| Formula | Symmetry | Case | experiment | Theory | Result |
|---|---|---|---|---|---|
| 4H-Si | - | - | Si (Fd-3m): shear modulus = 65.97 GPa (298 K, quasi-isotropic), Young's modulus = 160 GPa (300 K, nominal value) | DFT (PBEsol) | shear modulus (Hill average) 60.81 GPa; Young's modulus (Hill average) 150.1 GPa; elastic constant C11 183.7 GPa; elastic constant C12 56.06 GPa; elastic constant C13 41.00 GPa |
| ilmenite-type ZnGeO3 | - | -2% strain applied along the [1-100] axis | - | DFT (PBE) | electron effective mass 0.22 electron masses |
| Si4GeC3 | Cm, #8 | -0.75% strain applied along the [010] axis | - | DFT (PBE) | density of states within about 0.2 eV of the Fermi level 0.144 states/eV per atom; uniaxial stress, positive in tension -2.201 GPa |
| MgLaYO4 | I4mm | at 6 GPa | - | DFT (r2SCAN) | electron effective mass 0.53 electron masses |